DFT-r2SCAN predicts that a neutral Mg interstitial in Mg3Y3PdCuAl (P3) (27-atom cell, from the pure elements) has a formation energy of 1.46 eV.

DFT-HSE06 gives a neutral missing antimony atom (site 1 of 3) in In5PAsSb3 (Imm2) (30-atom supercell, referenced to the pure elements) (remark: doubtful: it includes the strain energy of another functional's geometry) a formation energy of 2.67 eV.

vdW-DF-C09 gives a neutral Au vacancy (site 2 of 4) in Ca3Au8Si3 (P-1) (28-atom cell, from the pure elements) (remark: doubtful: it includes the strain energy of another functional's geometry) a formation energy of 1.43 eV.

DFT-HSE06 gives a neutral missing cobalt atom in ScRhCoIn (F-43m) (32-atom supercell, referenced to the pure elements) (remark: doubtful: it includes the strain energy of another functional's geometry) a formation energy of 0.21 eV.

DFT-PBEsol gives a neutral missing sulfur atom (site 2 of 2) in Zr2TiMnS6 (R3) (30-atom supercell, referenced to the pure elements) a formation energy of 3.26 eV.

DFT-PBEsol predicts that a neutral missing germanium atom (site 2 of 3) in Sr2PtNi3Ge4 (P-4m2) (30-atom supercell, referenced to the pure elements) (remark: doubtful) has a formation energy of 2.14 eV.

DFT-PBEsol gives a neutral missing vanadium atom in NiSe2V2O10 (P-1) (30-atom supercell, referenced to the pure elements) a formation energy of 11.61 eV.

DFT-r2SCAN gives neutral interstitial nitrogen in Ir3RhIn4 (I4/mmm) (32-atom supercell, referenced to the pure elements) a formation energy of 3.30 eV.